{"formula": "scheelite HfGeO4", "case": "ion: Cu, by: interstitial, directions: 1", "xc": "a search for hops corrected in HSE06 (with a learned potential, which alone relaxed some or all structures)", "lowest barrier to long-range interstitial Cu migration with the HSE06 hybrid functional [eV]": 0.832}
{"formula": "Mn4N3", "sg": "P4/mmm, #123", "xc": "r²SCAN", "V/N [A^3/atom]": 10}
{"formula": "LiEuCu2Ge2", "sg": "P-3m1", "xc": "r²SCAN", "theoretical band-gap energy [eV]": 0.0}
{"formula": "Y3Zr2N4", "sg": "P-3m1, #164", "case": "(0001)-oriented surface", "xc": "the study of a molecule's splitting in DFT (r2SCAN, on a path from the gas that only a learned potential relaxed)", "remark": "on (0001)", "H2O dissociation barrier starting from the gas-phase molecule at the r2SCAN level [eV]": 0.00}